First-principles data

1. SnSSe (P3m1), neutral Se<sub>S</sub> defect (site 4 of 4), calculated in a cell of 36 atoms: PBE+D3(BJ) mean outward shift of the defect site's first shell of neighbours 0.035 Å, largest shift of a host atom 0.036 Å
2. wolframite-type scandium orthotantalate (P2/c), neutral V<sub>O</sub> defect (next to 2 Sc and 1 Ta), calculated in a cell of 24 atoms: r²SCAN mean outward shift of the defect site's first shell of neighbours -0.020 Å, largest shift of a host atom 0.057 Å
3. Cs<sub>2</sub>HgO<sub>2</sub> (I4/mmm), neutral V<sub>Cs</sub> defect, -2% biaxial strain in the (001) plane, 25-atom supercell: PBE mean outward shift of the defect site's first shell of neighbours 0.256 Å, largest shift of a host atom 0.267 Å
4. TaMoS3Se (P3m1), neutral Ta vacancy, 24-atom cell: r²SCAN+D3(BJ) mean outward shift of the defect site's first shell of neighbours 0.051 Å, largest shift of a host atom 0.513 Å
5. NiCO<sub>3</sub> (nickel(II) carbonate) (R-3c), neutral V<sub>Ni</sub> defect, calculated in a cell of 30 atoms: PBE mean outward shift of the defect site's first shell of neighbours 0.154 Å, largest shift of a host atom 0.270 Å
6. GaAl5N3As3 (P3m1), neutral Al-on-As antisite (next to 1 Al and 3 Ga), 48-atom cell: r²SCAN mean outward shift of the defect site's first shell of neighbours 0.043 Å, largest shift of a host atom 0.200 Å
7. NbMoCN (P3m1), neutral N-on-C antisite, 36-atom cell: PBE mean outward shift of the defect site's first shell of neighbours 0.009 Å, largest shift of a host atom 0.015 Å
8. ZnMn<sub>2</sub>Se<sub>4</sub> (I4<sub>1</sub>/amd), neutral Mn<sub>Zn</sub> defect, calculated in a cell of 28 atoms: PBE mean outward shift of the defect site's first shell of neighbours -0.001 Å, largest shift of a host atom 0.024 Å
9. HfSTe (P3m1), neutral Te vacancy (site 1 of 4), 36-atom cell: PBE+D3(BJ) mean outward shift of the defect site's first shell of neighbours 0.228 Å, largest shift of a host atom 0.241 Å
10. BaNiSe<sub>2</sub> (R-3m), neutral V<sub>Ni</sub> defect, calculated in a cell of 32 atoms: PBEsol mean outward shift of the defect site's first shell of neighbours 0.161 Å, largest shift of a host atom 0.196 Å
11. Si<sub>4</sub>Ge<sub>3</sub>Sn (P3m1), neutral V<sub>Si</sub> defect (next to 1 Ge and 3 Sn), calculated in a cell of 32 atoms: PBE mean outward shift of the defect site's first shell of neighbours -0.274 Å, largest shift of a host atom 0.276 Å
12. Cs<sub>2</sub>PtI<sub>6</sub> (cesium hexaiodoplatinate) (Fm-3m), neutral V<sub>Cs</sub> defect, calculated in a cell of 36 atoms: PBEsol mean outward shift of the defect site's first shell of neighbours 0.011 Å, largest shift of a host atom 0.020 Å
13. marcasite-type iron diphosphide (Pnnm), neutral V<sub>Fe</sub> defect, calculated in a cell of 24 atoms: r²SCAN mean outward shift of the defect site's first shell of neighbours -0.047 Å, largest shift of a host atom 0.158 Å
14. K3TaNb2O9 (P4mm), neutral K vacancy (site 1 of 3), 30-atom cell: PBEsol mean outward shift of the defect site's first shell of neighbours 0.018 Å, largest shift of a host atom 0.049 Å
15. PtSeTe (P3m1), neutral V<sub>Pt</sub> defect, calculated in a cell of 27 atoms: PBEsol mean outward shift of the defect site's first shell of neighbours 0.027 Å, largest shift of a host atom 0.111 Å
16. Ge<sub>7</sub>C (C2/m), neutral V<sub>C</sub> defect, calculated in a cell of 32 atoms: PBEsol mean outward shift of the defect site's first shell of neighbours -0.240 Å, largest shift of a host atom 1.681 Å
17. Ti<sub>2</sub>RuNiSi<sub>2</sub> (R-3m), neutral Si<sub>Ni</sub> defect, calculated in a cell of 24 atoms: LDA mean outward shift of the defect site's first shell of neighbours 0.101 Å, largest shift of a host atom 0.159 Å
18. CdZnO<sub>2</sub> (P3m1), neutral V<sub>O</sub> defect (next to 3 Cd and 1 Zn), calculated in a cell of 36 atoms: r²SCAN mean outward shift of the defect site's first shell of neighbours -0.204 Å, largest shift of a host atom 0.336 Å
19. SnGeSi<sub>2</sub>O<sub>8</sub> (C2), neutral Ge<sub>Si</sub> defect, calculated in a cell of 24 atoms: PBEsol mean outward shift of the defect site's first shell of neighbours 0.121 Å, largest shift of a host atom 0.148 Å
20. L-antimony(III) oxide fluoride, neutral V<sub>O</sub> defect, calculated in a cell of 24 atoms: PBE+D3(BJ) mean outward shift of the defect site's first shell of neighbours -0.077 Å, largest shift of a host atom 0.368 Å
21. BaSr<sub>4</sub>O<sub>5</sub> (Immm), neutral V<sub>O</sub> defect (site 2 of 3), calculated in a cell of 30 atoms: PBEsol mean outward shift of the defect site's first shell of neighbours 0.098 Å, largest shift of a host atom 0.121 Å
22. MgBe<sub>4</sub>Au<sub>3</sub> (R3), neutral V<sub>Mg</sub> defect, calculated in a cell of 32 atoms: PBE mean outward shift of the defect site's first shell of neighbours -0.119 Å, largest shift of a host atom 0.361 Å
23. Ag<sub>3</sub>As (trisilver arsenide) (P6<sub>3</sub>cm), neutral V<sub>Ag</sub> defect (site 3 of 4), calculated in a cell of 24 atoms: PBEsol mean outward shift of the defect site's first shell of neighbours -0.029 Å, largest shift of a host atom 0.333 Å
24. CdI2-type MgBr2 (P-3m1), neutral Mg vacancy, under -0.5% of biaxial strain in the (0001) plane, 27-atom cell: PBE+D3(BJ) mean outward shift of the defect site's first shell of neighbours 0.044 Å, largest shift of a host atom 0.046 Å